DFT results

Crystal	Space group	Method	DOS at the Fermi level [per eV per atom]
Ca$_{2}$PdPt$_{3}$Zn$_{4}$	P$\bar{4}$m2, tetragonal	r2SCAN	0.32
Fe2AuO	Ima2	r2SCAN	0.34
Fe$_{4}$Sb$_{3}$	C2/m, monoclinic	r2SCAN	0.45
NiIr$_{3}$	Pmmm, orthorhombic	r2SCAN	0.89
V$_{6}$PtIn	Pm$\bar{3}$, cubic	r2SCAN	0.97
RhGaGe	F$\bar{4}$3m, cubic	r2SCAN	0.55
HfRuRhZn	Pmmm, orthorhombic	r2SCAN	0.45
Hf$_{2}$Au$_{6}$Zn	C2/m, monoclinic	r2SCAN	0.33
Sr$_{2}$TaPt$_{7}$P$_{3}$	I$\bar{4}$m2, tetragonal	r2SCAN	0.47
CoAuSb2	P-3m1	r2SCAN	0.51
La$_{2}$Y$_{2}$CSb$_{2}$	I4/mmm, tetragonal	r²SCAN+rVV10	0.82
Sc$_{2}$PdSi	Amm2, orthorhombic	r2SCAN	0.47